Simulation summary

MgGa2SnAs4 (I-42m), at T = 600 K
functional: r2SCAN+rVV10
median free path (heat carriers): 110 nm
median speed (heat carriers): 2.3 km/s
median lifetime (heat carriers): 44 ps

spinel Lu2MnS4, at T = 300 K
functional: r²SCAN
median free path (heat carriers): 200 nm
median speed (heat carriers): 2.2 km/s
median lifetime (heat carriers): 75 ps

KScO2 (R-3m), at T = 300 K
functional: r²SCAN
median free path (heat carriers): 16 nm
median speed (heat carriers): 4.0 km/s
median lifetime (heat carriers): 4.4 ps

BaYAgSe3 (Cmcm), at T = 300 K
functional: r2SCAN+rVV10
median free path (heat carriers): 22 nm
median speed (heat carriers): 1.9 km/s
median lifetime (heat carriers): 12 ps

copper iron disulfide (CuFeS2) (I-42d), at T = 300 K
functional: r²SCAN
median free path (heat carriers): 220 nm
median speed (heat carriers): 2.5 km/s
median lifetime (heat carriers): 85 ps

Zr3Pd4Bi4 (I-42m), at T = 300 K
functional: r²SCAN
median free path (heat carriers): 140 nm
median speed (heat carriers): 1.9 km/s
median lifetime (heat carriers): 58 ps

Ba2(BO3)Br (P-3m1), at T = 600 K
functional: r²SCAN
median free path (heat carriers): 11 nm
median speed (heat carriers): 1.9 km/s
median lifetime (heat carriers): 4.7 ps

half-Heusler ScNiBi, at T = 300 K
functional: r²SCAN
median free path (heat carriers): 69 nm
median speed (heat carriers): 2.3 km/s
median lifetime (heat carriers): 27 ps